{"compound": "Mg3Pt4Zn", "space_group": "Fmmm", "method": "HLE17", "mean density of states in a window of roughly ±0.4 eV centred on EF [states/eV per atom]": 0.227}
{"compound": "TaIr", "space_group": "Pmma", "system": "Ge substituting for Ir (site 1 of 2), 1 in 12", "method": "DFT (PBEsol)", "mean density of states in a window of roughly ±0.4 eV centred on EF [states/eV per atom]": 0.720}
{"compound": "Ba4SrInAl5", "space_group": "P-6m2", "system": "La replacing Ba (La_Ba) (14-fold site), site fraction 1/12", "method": "HSE06 hybrid DFT", "mean density of states in a window of roughly ±0.4 eV centred on EF [states/eV per atom]": 0.514}
{"compound": "rhombohedral antimony", "space_group": "R-3m", "system": "substitutional Pt (Pt_Sb), site fraction 1/32", "method": "HSE06 hybrid DFT", "mean density of states in a window of roughly ±0.4 eV centred on EF [states/eV per atom]": 0.258}
{"compound": "Ti3Mn8Ga", "space_group": "P3m1", "method": "r2SCAN+rVV10", "mean density of states in a window of roughly ±0.4 eV centred on EF [states/eV per atom]": 1.036}
{"compound": "MgZr4Cu", "space_group": "P4/mmm", "system": "neutral Cu vacancy (V_Cu), 24-atom supercell", "method": "HSE06 hybrid DFT", "mean density of states in a window of roughly ±0.4 eV centred on EF [states/eV per atom]": 0.609}
{"compound": "MnAl (manganese aluminum)", "space_group": "Pm-3m", "system": "Bi replacing Mn (Bi_Mn), site fraction 1/16", "method": "r2SCAN meta-GGA", "mean density of states in a window of roughly ±0.4 eV centred on EF [states/eV per atom]": 0.525, "spin polarisation in the vicinity of the Fermi level [%]": -44.85, "largest local spin magnetic moment μ_spin [Bohr magnetons]": 3.523}
{"compound": "Hf6PdAs2", "space_group": "P31m", "system": "Y substituting for Hf (4-fold site), 1 in 18", "method": "SOGGA", "mean density of states in a window of roughly ±0.4 eV centred on EF [states/eV per atom]": 0.613}